Computed values

Within r2SCAN+D4, Li2MgZnN2 [R3m, No. 160] (+1.5% shear strain between [11-20] and [1-100]) is found to have a lowest zone-center optical phonon frequency (negative if imaginary) of 203.4 cm⁻¹, an ε∞ (isotropic average) of 5.277 and a zero-frequency electronic refractive index (directional average) of 2.297.
AlNbO4 [Pnc2] was studied in HSE06 hybrid DFT, where its lowest zone-center optical phonon frequency (negative if imaginary) equals 148.9 cm⁻¹.
Within HSE06 hybrid DFT, BaAg2GaGe [I4mm] is found to have a lowest zone-center optical phonon frequency (negative if imaginary) of 45.28 cm⁻¹.
Within DFT (PBEsol), Si7C [Amm2, No. 38] (+3.38% shear strain between [100] and [001]) is found to have a lowest zone-center optical phonon frequency (negative if imaginary) of 82.88 cm⁻¹.
Within DFT (PBEsol), BaCa3Se4 [P4/mmm, No. 123] is found to have a lowest zone-center optical phonon frequency (negative if imaginary) of 45.58 cm⁻¹, an ε∞ (isotropic average) of 5.778, a zero-frequency electronic refractive index (directional average) of 2.404 and a signed birefringence (nε − nω) of 0.001.
Within rev-vdW-DF2, CS2 [Cmce, No. 64] (at 1.5 GPa) is found to have a lowest zone-center optical phonon frequency (negative if imaginary) of 56.51 cm⁻¹.
PdNi2InSb [P3m1, No. 156] (at 7.5 GPa) was studied in HSE06 hybrid DFT, where its lowest zone-center optical phonon frequency (negative if imaginary) equals 96.09 cm⁻¹.
Within r2SCAN meta-GGA, ZnY2O4 [Fd-3m, No. 227] is found to have a lowest zone-center optical phonon frequency (negative if imaginary) of 45.94 cm⁻¹, an ε∞ (isotropic average) of 3.881, a zero-frequency electronic refractive index (directional average) of 1.970 and a signed birefringence (nε − nω) of 0.000.
MgHg2S3 [Cc, No. 9] (+3.6% uniaxial strain along [010], other dimensions held) was studied in DFT (PBEsol), where its lowest zone-center optical phonon frequency (negative if imaginary) equals 26.47 cm⁻¹.
Ag2AlIn [R3m, No. 160] was studied in PET-MAD-S 1.6 (machine-learned potential), where its lowest zone-center optical phonon frequency (negative if imaginary) equals 76.37 cm⁻¹.
MnCo2Pd [P4mm, No. 99] (at 6 GPa) was studied in DFT (PBEsol), where its lowest zone-center optical phonon frequency (negative if imaginary) equals 129.6 cm⁻¹.
Within HSE06 hybrid DFT, In2C3N6 [C2/m] (-3% uniaxial strain along [100]) is found to have a lowest zone-center optical phonon frequency (negative if imaginary) of 85.67 cm⁻¹.
BaSe2Te [Cc] was studied in DFT (PBEsol), where its lowest zone-center optical phonon frequency (negative if imaginary) equals 28.69 cm⁻¹, its ε∞ (isotropic average) equals 9.098 and its zero-frequency electronic refractive index (directional average) equals 3.016.
Within SevenNet-l3i5+D3(BJ) (machine-learned potential), RbN3 [P4/mmm] is found to have a lowest zone-center optical phonon frequency (negative if imaginary) of 86.84 cm⁻¹.
Within DFT (PBEsol), Ta3Cu [P4/mmm, No. 123] is found to have a lowest zone-center optical phonon frequency (negative if imaginary) of 111.1 cm⁻¹.
SrGeNb2O8 [C2/m, No. 12] (-3% biaxial strain in the (001) plane) was studied in r2SCAN meta-GGA, where its lowest zone-center optical phonon frequency (negative if imaginary) equals 35.57 cm⁻¹.